Calculated properties

Within optB88-vdW//rev-vdW-DF2, CH3C(CH)O adsorbed on Al-terminated NiAl(100) (remark: the same calculation in rev-vdW-DF2 missed its lab check) is found to have a formation energy E_f with respect to gaseous CH4, H2O and H2 of 0.75 eV. Within HSE06 (relaxed in HSE06), an O vacancy holding one H in amorphous In-Hf-Zn oxide (In:Hf:Zn = 3:1:2) (mean over sites, Fermi level at the conduction band minimum, against ½O2 and ½H2) (remark: a learned potential made the glass; not checked against measurements; some of its traps are shallow in r2SCAN, and may ionise in a larger cell; at some sites another trap is over 1 eV lower) is found to have a formation energy in charge state -1 of 4.32 eV. Within r2SCAN+rVV10//rev-vdW-DF2, CHOH adsorbed on Ru(10-15) precovered with 2,3-dimethylbutadiene at 1.2 molecules per nm² (1.69 nm² cell, dmbd: 2,3-dimethylbutadiene) (remark: the same calculation in rev-vdW-DF2 missed its lab check on clean surfaces) is found to have a formation energy E_f with respect to gaseous CH4, H2O and H2 of 0.80 eV. a SiBr2N(CH3)2 surface species on C54-TiSi2(131) with Si and Ti in the outermost layer (axis lengths a < b < c) was studied in RPBE//rev-vdW-DF2 (remark: the same calculation in rev-vdW-DF2 missed its lab check; a bond is so stretched that an adsorbate may be little more than its pieces; some starts fell apart, so it may be short-lived), where its formation energy referenced to gas-phase CH4, NH3, SiH4, HBr and H2 equals -0.57 eV.